First-principles data

* orthorhombic Mg3V2O8 (magnesium orthovanadate) (Cmce): r2SCAN+U+rVV10 modulus of elasticity in shear 72 GPa, Young's modulus (Y) 181 GPa
* orthorhombic RhCaBa2 (Immm): r2SCAN+rVV10 modulus of elasticity in shear 10 GPa, Young's modulus (Y) 24 GPa
* GaInO3 II: r2SCAN meta-GGA modulus of elasticity in shear 83 GPa, Young's modulus (Y) 219 GPa
* tetragonal ZnNa2SiTe4 (I-42m): r2SCAN meta-GGA modulus of elasticity in shear 8 GPa, Young's modulus (Y) 22 GPa